DFT results

Within DFT-LDA, triclinic Mg4Hg2Te3S3 in #1 (remark: doubtful: it includes the strain energy of another functional's geometry) is found to have an E_mix (ref. Mg2HgTe3 and Mg2HgS3, both Cc) of 44.71 meV atom⁻¹.